| Compound | System | Theory | Remark | Shortest Sn-N bond distance [Å] | Maximum Sn–N bond length [Å] | Sn–N bond length to the surface [Å] | z − z(top heavy atom of the adsorbate-free surface) [Å] |
|---|---|---|---|---|---|---|---|
| α-cristobalite SiO₂(101) with a surface NH₂ density of 4.9 nm⁻² | Sn atom (in C6H18N3Sn; bonded to 3 N, and to N of the surface) of the adsorbed product of the step N-H* + Sn(NMe2)4 → N-Sn(NMe2)3* + HNMe2, at a coverage of 0.61/nm² | r²SCAN+rVV10 | one of several forms of this termination; the surface is metastable, as it has a lower form; the product may have lower forms | 2.03 | 2.05 | 2.04 | 1.7 |